Calculated properties

B17AsN18 (P3m1) by HSE06+D3 => calculated electronic band gap 4.60 eV
tetragonal KNaAl₂Te₂S₂ (P42₁2, no. 90) by HSE06 => calculated electronic band gap 2.96 eV
orthorhombic Cs₃KNa₈(BO₃)₄ (Pmm2, no. 25), start: r²SCAN by GW (G0W0@r2SCAN) => calculated electronic band gap 6.40 eV
orthorhombic V₃(BO₃)₂ (Pnnm, no. 58) by r2SCAN+U => calculated electronic band gap 2.65 eV
tetragonal MgIn₂SeS₃ (P4₁, no. 76) by an optimally tuned hybrid with spin-orbit coupling => calculated electronic band gap 2.08 eV
trigonal CaLa₂Al₂TiO₉ (P3c1, no. 158) by HSE06 => calculated electronic band gap 4.77 eV
rhombohedral As₂S₉ (R32, no. 155) by HSE06 => calculated electronic band gap 3.25 eV
cubic Ba₄HfBi₄ (P4̄3n, no. 218) by HSE06 => calculated electronic band gap 1.43 eV